First-principles data

Q: What does PBEsol give for Al1 As1 S1 Zn1 [Cm]?
A: The lattice constant a is 6.793 Å, the lattice constant b is 3.922 Å, the lattice constant c is 6.730 Å, the density is 3.921 g/cm³, the mean distance to the nearest neighbour is 2.356 Å and the mean distance from As to its 4 nearest neighbours is 2.411 Å.

Task: estimate the r2SCAN result for As11 In16 P4 Sn1 [P2].
Answer: lattice constant a 8.561 Å, lattice constant b 12.30 Å and lattice constant c 8.565 Å